formula, case, method, remark, result
amorphous Ga-Zn oxide (Ga:Zn = 2:1), "O atom (bonded to 2 Ga and 1 Zn; 3.68 Å from the defect) at an O vacancy (charge +2; the missing O was bonded to 3 Ga; nearest metals Ga at 2.1 Å, Ga at 2.1 Å, Ga at 2.6 Å, Ga at 2.8 Å and Zn at 2.9 Å)", DFT (r2SCAN), "not checked against measurements; a learned potential made the glass; without the cell's charged background, about 0.2 eV higher per unit of positive charge; with the core hole its sign may differ", "ΔE_B(O 1s, initial state) with respect to the pristine-film O average -0.16 eV; initial-state ΔBE(O 1s) vs. the same atom without the defect -0.20 eV"
amorphous In-Ga-Zn oxide (In:Ga:Zn = 4:1:1), "O atom (bonded to 2 In and 2 Zn; 3.53 Å from the defect) at interstitial H (charge +1; as a hydroxyl; nearest metals In at 2.5 Å, Zn at 2.5 Å, In at 2.6 Å, In at 2.8 Å and In at 3.0 Å)", DFT (r2SCAN), "not checked against measurements; a learned potential made the glass; without the cell's charged background, about 0.2 eV higher per unit of positive charge; with the core hole its sign may differ", "ΔE_B(O 1s, initial state) with respect to the pristine-film O average 0.09 eV; initial-state ΔBE(O 1s) vs. the same atom without the defect -0.03 eV"
amorphous form of In₂O₃, "O atom (bonded to 4 In; 2.79 Å from the defect) at an O vacancy holding two H (charge +2; as one H on metal and a hydroxyl; the missing O was bonded to 4 In; nearest metals In at 2.0 Å, In at 2.3 Å, In at 2.4 Å, In at 2.9 Å and In at 4.0 Å)", DFT (r2SCAN), "not checked against measurements; a learned potential made the glass; without the cell's charged background, about 0.2 eV higher per unit of positive charge; with the core hole its sign may differ", "ΔE_B(O 1s, initial state) with respect to the pristine-film O average 0.79 eV; initial-state ΔBE(O 1s) vs. the same atom without the defect 0.33 eV"
amorphous form of Ga₂O₃, "O atom (bonded to 3 Ga; 3.00 Å from the defect) at an O vacancy (charge +2; the missing O was bonded to 3 Ga; nearest metals Ga at 2.3 Å, Ga at 2.3 Å, Ga at 2.5 Å, Ga at 3.1 Å and Ga at 3.1 Å)", DFT (r2SCAN), "not checked against measurements; a learned potential made the glass; without the cell's charged background, about 0.2 eV higher per unit of positive charge; with the core hole its sign may differ", "ΔE_B(O 1s, initial state) with respect to the pristine-film O average 0.07 eV; initial-state ΔBE(O 1s) vs. the same atom without the defect 0.40 eV"
amorphous In-Ga-Zn-O (In:Ga:Zn = 3:2:1), "O atom (bonded to 3 In and 1 Ga; 2.82 Å from the defect) at an O vacancy (charge +2; the missing O was bonded to 4 In; nearest metals In at 2.4 Å, In at 2.4 Å, In at 2.6 Å, In at 2.7 Å and Ga at 3.3 Å)", DFT (r2SCAN), "not checked against measurements; a learned potential made the glass; includes a lasting rearrangement of the glass; without the cell's charged background, about 0.2 eV higher per unit of positive charge; with the core hole its sign may differ", "ΔE_B(O 1s, initial state) with respect to the pristine-film O average 0.43 eV; initial-state ΔBE(O 1s) vs. the same atom without the defect 0.15 eV"
amorphous In-Ga-Zn-O (In:Ga:Zn = 1:4:1), "O atom (bonded to 1 In and 2 Ga; 3.22 Å from the defect) at an O vacancy holding one H (charge -1; as H on metal; the missing O was bonded to 1 In, 1 Ga and 1 Zn; nearest metals Ga at 1.5 Å, In at 1.8 Å, Zn at 2.3 Å, In at 3.4 Å and Ga at 3.6 Å)", DFT (r2SCAN), "not checked against measurements; a learned potential made the glass; metals trap two of the electrons, and in HSE06 such forms are almost never as stable as charge +1; without the cell's charged background, about 0.2 eV higher per unit of positive charge; with the core hole its sign may differ", "ΔE_B(O 1s, initial state) with respect to the pristine-film O average -0.18 eV; initial-state ΔBE(O 1s) vs. the same atom without the defect -0.31 eV"
amorphous In-Ga oxide (In:Ga = 1:5), "O atom (bonded to 1 In and 2 Ga; 3.32 Å from the defect) at interstitial H (charge -1; as a hydroxyl; nearest metals Ga at 2.6 Å, Ga at 2.7 Å, Ga at 2.8 Å, Ga at 2.9 Å and Ga at 3.0 Å)", DFT (r2SCAN), "not checked against measurements; a learned potential made the glass; metals trap two of the electrons, and in HSE06 such forms are almost never as stable as charge +1; includes a lasting rearrangement of the glass; without the cell's charged background, about 0.2 eV higher per unit of positive charge; with the core hole its sign may differ", "ΔE_B(O 1s, initial state) with respect to the pristine-film O average -0.53 eV; initial-state ΔBE(O 1s) vs. the same atom without the defect -0.51 eV"
amorphous In-Ga-Zn-O (In:Ga:Zn = 2:3:1), "O atom (neighbours Ga at 1.95 Å (which has 5 O), In at 2.18 Å (6 O), In at 2.18 Å (6 O), In at 2.32 Å (5 O)), defect-free, quenched sample 4", DFT (r2SCAN), not checked against measurements; a learned potential made the glass, "ΔE_B(O 1s, initial state) with respect to the pristine-film O average -0.39 eV"
amorphous In-Ga-Zn-O (In:Ga:Zn = 2:1:1), "O atom (bonded to 2 In and 2 Zn; 3.71 Å from the defect) at two interstitial H from a split H2 (charge 0; as one H on metal and a hydroxyl; the metals nearest to either H are In at 1.7 Å, Zn at 2.5 Å, Ga at 2.6 Å, In at 2.6 Å and Ga at 3.0 Å)", DFT (r2SCAN), not checked against measurements; a learned potential made the glass; the structure isn't a minimum in HSE06; with the core hole its sign may differ, "ΔE_B(O 1s, initial state) with respect to the pristine-film O average -0.32 eV; initial-state ΔBE(O 1s) vs. the same atom without the defect -0.10 eV"
amorphous In-Zn-O with In:Zn = 1:5, "O atom (bonded to 2 In and 2 Zn; 3.70 Å from the defect) at an O vacancy (charge +2; the missing O was bonded to 2 In and 2 Zn; nearest metals Zn at 2.3 Å, Zn at 2.4 Å, In at 2.4 Å, In at 2.7 Å and Zn at 2.9 Å)", DFT (r2SCAN), "not checked against measurements; a learned potential made the glass; without the cell's charged background, about 0.2 eV higher per unit of positive charge; with the core hole its sign may differ", "ΔE_B(O 1s, initial state) with respect to the pristine-film O average -0.22 eV; initial-state ΔBE(O 1s) vs. the same atom without the defect 0.11 eV"
amorphous In-Ga-Zn-O (In:Ga:Zn = 2:1:3), "O atom (bonded to 1 Ga and 4 Zn; 2.67 Å from the defect) at interstitial H (charge -1; as H on metal; nearest metals Zn at 1.6 Å, Zn at 1.7 Å, Ga at 2.5 Å, Zn at 2.5 Å and Ga at 3.0 Å)", DFT (r2SCAN), "not checked against measurements; a learned potential made the glass; usually not the lowest form at this charge; without the cell's charged background, about 0.2 eV higher per unit of positive charge; with the core hole its sign may differ", "ΔE_B(O 1s, initial state) with respect to the pristine-film O average 0.00 eV; initial-state ΔBE(O 1s) vs. the same atom without the defect 0.14 eV"
amorphous Ga-Zn-O with Ga:Zn = 1:1, "O atom (bonded to 1 Ga and 2 Zn; 3.61 Å from the defect) at interstitial H (charge -1; as a hydroxyl; nearest metals Zn at 2.4 Å, Zn at 2.5 Å, Ga at 2.6 Å, Ga at 2.7 Å and Zn at 2.7 Å)", DFT (r2SCAN), "not checked against measurements; a learned potential made the glass; metals trap two of the electrons; includes a lasting rearrangement of the glass; without the cell's charged background, about 0.2 eV higher per unit of positive charge; with the core hole its sign may differ", "ΔE_B(O 1s, initial state) with respect to the pristine-film O average -0.63 eV; initial-state ΔBE(O 1s) vs. the same atom without the defect -0.16 eV"
amorphous In-Ga-Zn-O (In:Ga:Zn = 10:1:1), "O atom (bonded to 3 In and 1 Zn; 2.98 Å from the defect) at interstitial H (charge +1; as a hydroxyl; nearest metals In at 2.6 Å, Ga at 2.7 Å, In at 2.7 Å, In at 3.3 Å and In at 3.4 Å)", DFT (r2SCAN), "not checked against measurements; a learned potential made the glass; includes a lasting rearrangement of the glass; without the cell's charged background, about 0.2 eV higher per unit of positive charge; with the core hole its sign may differ", "ΔE_B(O 1s, initial state) with respect to the pristine-film O average -0.28 eV; initial-state ΔBE(O 1s) vs. the same atom without the defect -0.03 eV"
amorphous In-Zn-O with In:Zn = 1:2, "O atom (bonded to 1 In and 3 Zn; 2.84 Å from the defect) at an O vacancy holding one H (charge -1; as H on metal; the missing O was bonded to 4 Zn; nearest metals Zn at 1.8 Å, Zn at 1.8 Å, Zn at 2.0 Å, Zn at 2.1 Å and Zn at 2.9 Å)", DFT (r2SCAN), "not checked against measurements; a learned potential made the glass; it may ionize in a larger cell; metals trap two of the electrons, and in HSE06 such forms are almost never as stable as charge +1; without the cell's charged background, about 0.2 eV higher per unit of positive charge; with the core hole its sign may differ", "ΔE_B(O 1s, initial state) with respect to the pristine-film O average -0.07 eV; initial-state ΔBE(O 1s) vs. the same atom without the defect -0.01 eV"
amorphous In-Ga-O with In:Ga = 1:1, "O atom (bonded to 2 In and 1 Ga; 3.04 Å from the defect) at two interstitial H from a split H2 (charge 0; as one H on metal and a hydroxyl; the metals nearest to either H are In at 1.8 Å, Ga at 2.3 Å, In at 2.7 Å, In at 2.7 Å and In at 2.8 Å)", DFT (r2SCAN), not checked against measurements; a learned potential made the glass; with the core hole its sign may differ, "ΔE_B(O 1s, initial state) with respect to the pristine-film O average -0.08 eV; initial-state ΔBE(O 1s) vs. the same atom without the defect -0.24 eV"
amorphous In-Ga-Zn-O (In:Ga:Zn = 5:1:3), "O atom (bonded to 3 In; to 4 In without the defect; 3.26 Å from the defect) at interstitial H (charge +1; as a hydroxyl; nearest metals In at 2.5 Å, Ga at 2.5 Å, Zn at 2.9 Å, In at 2.9 Å and In at 3.1 Å)", DFT (r2SCAN), "not checked against measurements; a learned potential made the glass; includes a lasting rearrangement of the glass; without the cell's charged background, about 0.2 eV higher per unit of positive charge; with the core hole its sign may differ", "ΔE_B(O 1s, initial state) with respect to the pristine-film O average -0.32 eV; initial-state ΔBE(O 1s) vs. the same atom without the defect -0.63 eV"
amorphous In-Ga-Zn-O (In:Ga:Zn = 3:1:1), "O atom (bonded to 2 In and 1 Ga; 3.43 Å from the defect) at interstitial H (charge +1; as a hydroxyl; nearest metals Zn at 2.4 Å, In at 2.6 Å, In at 2.7 Å, In at 2.8 Å and In at 3.4 Å)", DFT (r2SCAN), "not checked against measurements; a learned potential made the glass; without the cell's charged background, about 0.2 eV higher per unit of positive charge; with the core hole its sign may differ", "ΔE_B(O 1s, initial state) with respect to the pristine-film O average 0.52 eV; initial-state ΔBE(O 1s) vs. the same atom without the defect 0.07 eV"
amorphous form of InGaZnO₄, "O atom (neighbours In at 2.11 Å (which has 6 O), In at 2.11 Å (5 O), In at 2.15 Å (6 O); 2.52 Å from the defect) at an O vacancy holding one H (charge -1; as H on metal; the missing O was bonded to 2 In and 2 Zn; nearest metals Zn at 1.8 Å, Zn at 2.0 Å, In at 2.1 Å, In at 2.6 Å and Zn at 3.8 Å)", DFT (r2SCAN), "not checked against measurements; a learned potential made the glass; it may ionize in a larger cell; metals trap two of the electrons, and in HSE06 such forms are almost never as stable as charge +1; without the cell's charged background, about 0.2 eV higher per unit of positive charge; with the core hole its sign may differ", "ΔE_B(O 1s, initial state) with respect to the pristine-film O average -0.78 eV; initial-state ΔBE(O 1s) vs. the same atom without the defect -0.51 eV"
amorphous In-Zn-O with In:Zn = 1:3, "O atom (bonded to 2 In and 2 Zn; 3.86 Å from the defect) at interstitial H (charge -1; as a hydroxyl; nearest metals Zn at 2.3 Å, Zn at 2.4 Å, Zn at 2.4 Å, In at 2.7 Å and Zn at 2.8 Å)", DFT (r2SCAN), "not checked against measurements; a learned potential made the glass; it may ionize in a larger cell; metals trap two of the electrons, and in HSE06 such forms are almost never as stable as charge +1; includes a lasting rearrangement of the glass; without the cell's charged background, about 0.2 eV higher per unit of positive charge; with the core hole its sign may differ", "ΔE_B(O 1s, initial state) with respect to the pristine-film O average -0.05 eV; initial-state ΔBE(O 1s) vs. the same atom without the defect -0.20 eV"
amorphous Ga-Zn-O with Ga:Zn = 5:1, "O atom (bonded to 2 Ga and 1 Zn; 3.90 Å from the defect) at interstitial H (charge -1; as a hydroxyl; nearest metals Ga at 2.5 Å, Zn at 2.6 Å, Ga at 2.7 Å, Zn at 2.8 Å and Ga at 3.0 Å)", DFT (r2SCAN), "not checked against measurements; a learned potential made the glass; metals trap two of the electrons; without the cell's charged background, about 0.2 eV higher per unit of positive charge; with the core hole its sign may differ", "ΔE_B(O 1s, initial state) with respect to the pristine-film O average 0.08 eV; initial-state ΔBE(O 1s) vs. the same atom without the defect -0.01 eV"
amorphous In-Ga oxide (In:Ga = 1:2), "O atom (bonded to 2 In and 2 Ga; 3.52 Å from the defect) at an O vacancy holding one H (charge -1; as H on metal; the missing O was bonded to 1 In and 2 Ga; nearest metals Ga at 1.7 Å, Ga at 1.9 Å, In at 2.2 Å, In at 3.2 Å and Ga at 3.5 Å)", DFT (r2SCAN), "not checked against measurements; a learned potential made the glass; the structure isn't a minimum in HSE06; metals trap two of the electrons, and in HSE06 such forms are almost never as stable as charge +1; without the cell's charged background, about 0.2 eV higher per unit of positive charge; with the core hole its sign may differ", "ΔE_B(O 1s, initial state) with respect to the pristine-film O average -0.29 eV; initial-state ΔBE(O 1s) vs. the same atom without the defect 0.11 eV"
amorphous In-Zn oxide (In:Zn = 2:1), "O atom (bonded to 3 In; 2.56 Å from the defect) at an O vacancy with one H 3.1 Å away (charge -1; as H on metal; the missing O was bonded to 3 In; the metals nearest to the vacant site are In at 1.5 Å, In at 2.1 Å, In at 2.4 Å, Zn at 2.4 Å and In at 3.6 Å)", DFT (r2SCAN), "not checked against measurements; a learned potential made the glass; it may ionize in a larger cell; metals trap two of the electrons, and in HSE06 such forms are almost never as stable as charge +1; includes a lasting rearrangement of the glass; without the cell's charged background, about 0.2 eV higher per unit of positive charge; with the core hole its sign may differ", "ΔE_B(O 1s, initial state) with respect to the pristine-film O average -0.50 eV; initial-state ΔBE(O 1s) vs. the same atom without the defect -0.34 eV"
amorphous Ga-Zn-O with Ga:Zn = 1:5, "O atom (bonded to 4 Zn; 2.78 Å from the defect) at an O vacancy holding one H (charge -1; as H on metal; the missing O was bonded to 1 Ga and 3 Zn; nearest metals Ga at 1.6 Å, Zn at 1.7 Å, Zn at 2.1 Å, Zn at 2.2 Å and Zn at 3.0 Å)", DFT (r2SCAN), "not checked against measurements; a learned potential made the glass; it may ionize in a larger cell; metals trap two of the electrons, and in HSE06 such forms are almost never as stable as charge +1; without the cell's charged background, about 0.2 eV higher per unit of positive charge; with the core hole its sign may differ", "ΔE_B(O 1s, initial state) with respect to the pristine-film O average 0.41 eV; initial-state ΔBE(O 1s) vs. the same atom without the defect -0.14 eV"
amorphous In-Ga-Zn-O (In:Ga:Zn = 1:2:1), "O atom (bonded to 3 Ga and 1 Zn; 3.05 Å from the defect) at an O vacancy (charge +2; the missing O was bonded to 1 In and 2 Ga; nearest metals In at 2.4 Å, Ga at 2.4 Å, Zn at 2.7 Å, Zn at 2.8 Å and Zn at 3.0 Å)", DFT (r2SCAN), "not checked against measurements; a learned potential made the glass; without the cell's charged background, about 0.2 eV higher per unit of positive charge; with the core hole its sign may differ", "ΔE_B(O 1s, initial state) with respect to the pristine-film O average 0.03 eV; initial-state ΔBE(O 1s) vs. the same atom without the defect -0.21 eV"